DFT results

Compound & System & Method & Remark & Result \\
\hline
MoCl₄/Mo(111) & - & detailed balance with unit sticking on RPBE//rev-vdW-DF2 & the same calculation in rev-vdW-DF2 missed its lab check on binding energies; some starts fell apart, so it may be short-lived & log10(k_des/s⁻¹) at 200 °C -21.5; log10(k_des/s⁻¹) at 300 °C -14.7; log10(k_des/s⁻¹) at 400 °C -9.9 \\
O-precovered Ru(0001) (0.25 ML, hcp sites, 2×2) & Hf atom (bonded to 4 Cl, and to O of the surface) of intact adsorbed HfCl4, coverage 0.99 per nm² & r2SCAN on r2SCAN+rVV10 geometries & - & ground-state partial charge on Hf from Bader analysis 2.33 e; Bader charge of Hf with the core hole (hole charge included) 2.15 e; Bader electrons gained by the adsorbate upon core-hole creation (overestimates the charge transfer) 0.98 \\